compound & symmetry & case & functional & remark & result \\
\hline
Hf3NbO & R-3m, No. 166 & - & DFT-r2SCAN & - & density of states within about 0.4 eV of the Fermi energy 0.573 states/eV per atom \\
FeCoSi & P-62m, No. 189 & - & optB88-vdW & - & density of states within about 0.4 eV of the Fermi energy 0.885 states/eV per atom; degree of spin polarisation around E_F -52.96 %; maximum local spin moment 2.185 μ_B \\
CrCo2Ga & P4/mmm & - & BEEF-vdW & - & density of states within about 0.4 eV of the Fermi energy 0.888 states/eV per atom \\
Hf3Cu2Al7 & C2/m, No. 12 & Mn on the Cu site, 1 of 6 replaced & BEEF-vdW & - & density of states within about 0.4 eV of the Fermi energy 0.359 states/eV per atom \\
TiTaNbIr & F-43m & neutral Nb-on-Ta antisite, 32-atom cell & DFT-r2SCAN & - & density of states within about 0.4 eV of the Fermi energy 0.787 states/eV per atom \\
TiW2Mn & P4/nmm, No. 129 & - & DFT-PBEsol & - & density of states within about 0.4 eV of the Fermi energy 0.602 states/eV per atom; arithmetic mean of the Voigt and Reuss shear moduli 97.14 GPa; VRH-averaged elastic modulus E 259.0 GPa; second-order elastic constant C11 385.3 GPa; second-order elastic constant C12 219.9 GPa; second-order elastic constant C13 172.5 GPa \\
WCoPt2 & Cmcm, No. 63 & - & LAK & - & density of states within about 0.4 eV of the Fermi energy 0.659 states/eV per atom; degree of spin polarisation around E_F -18.28 %; maximum local spin moment 2.108 μ_B \\
Ge2Si3C5 & Imm2, No. 44 & neutral Si-site vacancy (site 1 of 3), 50 atoms per supercell & GFN1-xTB (tight binding) & - & density of states within about 0.4 eV of the Fermi energy 0.275 states/eV per atom \\
GeBi2Se4 & R-3m, No. 166 & neutral Se antisite on the Bi site, biaxial ε_∥ = +0.8%, (0001) plane in the ordered lattice's basis, cell size 28 atoms & DFT-PBEsol & - & density of states within about 0.4 eV of the Fermi energy 0.425 states/eV per atom \\
Zn2Ga3Al6 & R-3m, No. 166 & neutral Al-site vacancy (next to 9 Al and 3 Zn), 44 atoms per supercell & DFT-PBEsol & - & density of states within about 0.4 eV of the Fermi energy 0.384 states/eV per atom \\
Cr5Te4Se4 & C2/m, No. 12 & - & optB88-vdW & - & density of states within about 0.4 eV of the Fermi energy 0.407 states/eV per atom; degree of spin polarisation around E_F 76.26 %; maximum local spin moment 3.128 μ_B \\
Pt6PdNi8 & C2/m & neutral Pt vacancy (site 2 of 2), 30-atom cell & DFT-r2SCAN & - & density of states within about 0.4 eV of the Fermi energy 0.974 states/eV per atom; degree of spin polarisation around E_F -60.32 %; net μ_spin per cell 18.21 μ_B; maximum local spin moment 1.002 μ_B \\
Ge2Si5C & Amm2, No. 38 & B on the C site, 1 of 4 replaced & DFT-r2SCAN & - & density of states within about 0.4 eV of the Fermi energy 0.125 states/eV per atom \\
Sc3SiS2 & C2/m, No. 12 & In on the Sc site (site 1 of 2), 1 of 15 replaced & r2SCAN+SOC & - & density of states within about 0.4 eV of the Fermi energy 0.341 states/eV per atom \\
YRh3Sn2 & P6mm, No. 183 & - & DFT-r2SCAN & - & density of states within about 0.4 eV of the Fermi energy 0.313 states/eV per atom \\
cubic perovskite BaNbO3 & Pm-3m, No. 221 & Cl on the O site, 1 of 24 replaced & DFT-PBEsol & doubtful & density of states within about 0.4 eV of the Fermi energy 0.286 states/eV per atom \\
PdBiS & P213, No. 198 & neutral Pd antisite on the S site, 24 atoms per supercell & DFT-HSE06 & - & density of states within about 0.4 eV of the Fermi energy 0.306 states/eV per atom \\
Mo5RuPtAl & Pmm2, No. 25 & Ag on the Pt site, 1 of 4 replaced & DFT (LDA) & - & density of states within about 0.4 eV of the Fermi energy 0.630 states/eV per atom \\
FeGa & R-3m, No. 166 & Cd on the Ga site (site 1 of 3), 1 of 13 replaced & N12 & - & density of states within about 0.4 eV of the Fermi energy 0.803 states/eV per atom; degree of spin polarisation around E_F -38.22 %; net μ_spin per cell 25.31 μ_B; maximum local spin moment 2.190 μ_B \\
SrCu2O3 & Cmmm, No. 65 & - & r2SCAN+SOC & - & density of states within about 0.4 eV of the Fermi energy 0.297 states/eV per atom \\
Ti4MnAu3 & P4/mmm, No. 123 & Zr on the Ti site (13-fold site), 12.5% Zr doping & DFT-r2SCAN & - & density of states within about 0.4 eV of the Fermi energy 0.730 states/eV per atom; degree of spin polarisation around E_F 9.14 %; maximum local spin moment 0.826 μ_B \\
Pd6Au5Al & Immm & neutral Pd vacancy (next to 1 Al, 7 Au and 5 Pd), 24-atom cell & DFT-HSE06 & - & density of states within about 0.4 eV of the Fermi energy 0.236 states/eV per atom \\
Sr2ScZrO6 & P21/c, No. 14 & neutral Sr antisite on the Sc site, 40 atoms per supercell & DFT-HSE06 & - & density of states within about 0.4 eV of the Fermi energy 0.577 states/eV per atom \\
Sc2HfNbGe2 & P-4m2, No. 115 & - & optB88-vdW & - & density of states within about 0.4 eV of the Fermi energy 0.742 states/eV per atom \\